We ran r2SCAN+rVV10, without spin-orbit coupling, averaged at 300 K, over all directions on RbNd₂CuS₄ (Cmcm) and found that its mean hole mass is 1.59 mₑ.

When LiGaPo₂ (I-42d) is calculated with r²SCAN, the volume is 33.1 Å³ per atom.

We ran r²SCAN on Ti₂GaC MAX phase and found that its bulk modulus is 151 GPa.

When ordered Ba₀.₅Ca₀.₅Ga₂O₄ (Imm2) is calculated with an optimally tuned hybrid (PBE-based, with a spin-orbit correction), the computed excess of the least direct gap over the band gap, by the optimally tuned hybrid is 0.00 eV.